Computed values

We ran r²SCAN+rVV10 on the etch step *IrF3 + *F → IrF4(g) (the Ir is an adatom, and takes F from the terrace) on Ir(111) with a terrace F coverage of 1.0 nm⁻² (A = 1.02 nm² per surface cell) (remark: a structure isn't fully relaxed) and found that its QTAIM charge of the reacting Ir atom in the transition state is 1.34 e and its QTAIM charge of the reacting F atom in the transition state is -0.58 e.